rev-vdW-DF2 with spin-orbit coupling gives an 8-layer stack of H-MoTe2 in AbA BcB CaC AbA BcB CaC AbA BcB stacking (sites labeled bottom to top, uppercase for anions and lowercase for cations) (remark: not checked against measurements) a mean electrostatic potential at layer 8's atoms minus layer 7's (from the bottom) of -65.2 mV.

rev-vdW-DF2 with spin-orbit coupling predicts that 8 ML WS2 in the AbA BcB CaC AbA BcB CaC AbA BcB stacking arrangement (sites labeled bottom to top, uppercase for anions and lowercase for cations) (remark: not checked against measurements) has a mean electrostatic potential at layer 8's atoms minus layer 7's (from the bottom) of -68.6 mV.